First-principles data

a-HfO₂ (6.7 OH/nm²), Hf(NO3)4 adsorbed on a full inhibitor layer of bis(dimethylamino)dimethylsilane (bound by SiMe2(NMe2)2 + H* → SiC4H12N* + C2H7N; 1.7 per nm²), 1.19 nm² supercell by r²SCAN+rVV10 (remark: not checked against measurements; one patch of a glass that a learned potential made) => adsorption energy for molecular (undissociated) adsorption, negative if favorable -0.64 eV